First-principles data

## LiTeO3 in R3, Sb on Te's site
the study of a defect (r²SCAN+rVV10, against HSE06's band edges) results
dopant formation energy ΔEf at EF = E_VBM + Eg/2: 0.22 eV

## RbTlTi2O5 in Cm, Al on Ti's site
the study of a defect (r²SCAN, against HSE06's band edges, with one trapped carrier's self-interaction removed) results
dopant formation energy ΔEf at EF = E_VBM + Eg/2: 0.51 eV

## Ca12Ga8Al3Si12AsN36 in P1, substitutional B on the Si site (BSi)
the study of a defect (r²SCAN, against HSE06's band edges) results
dopant formation energy ΔEf at EF = E_VBM + Eg/2: 1.30 eV

## Cs4Sb4TeSe4S3 in P-1, substitutional Sn on the Sb site (SnSb)
the study of a defect (r²SCAN+rVV10, against HSE06's band edges, with one trapped carrier's self-interaction removed) results
dopant formation energy ΔEf at EF = E_VBM + Eg/2: 0.45 eV

## Cs2Zn3S4 in Ibam, Li on Zn's site
the study of a defect (r²SCAN, against HSE06's band edges, with one trapped carrier's self-interaction removed) results
dopant formation energy ΔEf at EF = E_VBM + Eg/2: -0.26 eV

## SnGe3(SeO3)8 in R-3, substitutional As on the Se site (AsSe)
the study of a defect (r²SCAN+rVV10, against HSE06's band edges, with one trapped carrier's self-interaction removed) results
dopant formation energy ΔEf at EF = E_VBM + Eg/2: 1.01 eV

## Mg3Al2N4 in C2/c, substitutional Li on the Mg site (LiMg)
the study of a defect (r²SCAN, against HSE06's band edges, with one trapped carrier's self-interaction removed) results
dopant formation energy ΔEf at EF = E_VBM + Eg/2: 0.10 eV

## InSbO4 in I4_1md, substitutional Zn on the In site (ZnIn)
the study of a defect (r²SCAN+rVV10, against HSE06's band edges) results
dopant formation energy ΔEf at EF = E_VBM + Eg/2: 2.05 eV

## Na2Ti3O7 in P21/m, Al on Ti's site
the study of a defect (r²SCAN, against HSE06's band edges, with one trapped carrier's self-interaction removed) results
dopant formation energy ΔEf at EF = E_VBM + Eg/2: 0.49 eV

## PbMg2O4 in Fd-3m, substitutional Li on the Mg site (LiMg)
the study of a defect (r²SCAN, against HSE06's band edges, with one trapped carrier's self-interaction removed) results
dopant formation energy ΔEf at EF = E_VBM + Eg/2: 1.97 eV

## AgAlGe2S4 in P2_1/c, substitutional Ga on the Ge site (GaGe)
the study of a defect (r²SCAN+rVV10, against HSE06's band edges) results
dopant formation energy ΔEf at EF = E_VBM + Eg/2: 0.99 eV

## PbMg2SnO6 in R3, Li on Mg's site
the study of a defect (r²SCAN, against HSE06's band edges, with one trapped carrier's self-interaction removed) results
dopant formation energy ΔEf at EF = E_VBM + Eg/2: 1.37 eV

## ordered Cd0.2Zn0.8Te in P3m1, substitutional Li on the Zn site (LiZn)
the study of a defect (r²SCAN+rVV10, against HSE06's band edges) results
dopant formation energy ΔEf at EF = E_VBM + Eg/2: -0.31 eV

## BaLaHOF2 in P2_1/m, substitutional K on the Ba site (KBa)
the study of a defect (r²SCAN+rVV10, against HSE06's band edges) results
dopant formation energy ΔEf at EF = E_VBM + Eg/2: 1.27 eV

## Cu2Zn2Ge3I12 in C2/m, substitutional Ga on the Ge site (GaGe)
the study of a defect (r²SCAN+rVV10, against HSE06's band edges) results
dopant formation energy ΔEf at EF = E_VBM + Eg/2: 0.69 eV

## MgBeSn2P4 in I-4, substitutional Ga on the Sn site (GaSn)
the study of a defect (r²SCAN, against HSE06's band edges, with one trapped carrier's self-interaction removed) results
dopant formation energy ΔEf at EF = E_VBM + Eg/2: 0.48 eV